crystal  symmetry  case  theory  remark  result
monoclinic zirconium oxide  -  Nb–vacancy defect pair (NbZr–VO), charge 0, spin 1/2, on the O site with 4 Zr at a mean 2.21 Å, about C1 symmetry, nucleus: Zr with 7 O at 2.05 to 2.28 Å, 3.41 Å from the atom with the most spin  r2SCAN on HSE06 geometries  not checked against measurements  quadrupole coupling eQVzz/h of ⁹¹Zr -23.3 MHz
HZO  Pc  Sc–vacancy defect pair (ScHf–VO), polar orthorhombic phase, Hf and Zr in alternate (001) planes, charge 0, spin 1/2, on the O site with 2 Hf and 1 Zr at a mean 2.11 Å, about C1 symmetry, nucleus: Zr with 7 O at 2.04 to 2.28 Å, 3.54 Å from the atom with the most spin  HSE06 hybrid DFT  -  quadrupole coupling eQVzz/h of ⁹¹Zr 23.0 MHz; field-gradient asymmetry η 0.27; net spin on the atom (in its Voronoi cell) 0.006 electrons; net s spin on the atom (in its PAW sphere) 0.002 electrons; net d spin on the atom (in its PAW sphere) 0.004 electrons
zircon-type ZrSiO4  -  La–vacancy defect pair (LaZr–VO), charge 0, spin 1/2, about Cs symmetry, nucleus: Zr with 7 O at 2.06 to 2.26 Å, 3.17 Å from the atom with the most spin  r2SCAN on HSE06 geometries  this charge is never the stable one  quadrupole coupling eQVzz/h of ⁹¹Zr -46.7 MHz; net spin on the atom (in its Voronoi cell) 0.048 electrons
orthorhombic hafnium dioxide  Pca2_1  Si–Zr defect pair (SiHf–ZrHf), charge -1, spin 1/2, about C1 symmetry, nucleus: Zr with 7 O at 2.06 to 2.26 Å, part of the defect, 3.26 Å from the atom with the most spin  HSE06 hybrid DFT  the electron may be partly the host's own  quadrupole coupling eQVzz/h of ⁹¹Zr 26.5 MHz; field-gradient asymmetry η 0.50; net spin on the atom (in its Voronoi cell) 0.006 electrons; net d spin on the atom (in its PAW sphere) 0.005 electrons
2H-aluminum nitride  -  Si–Zr defect pair (SiAl–ZrAl), charge +1, spin 1/2, about C1 symmetry, nucleus: Zr with 5 N at 2.03 to 2.73 Å, part of the defect and with the most spin  DD-PBE0 on HSE06 geometries  not checked against measurements  quadrupole coupling eQVzz/h of ⁹¹Zr -21.0 MHz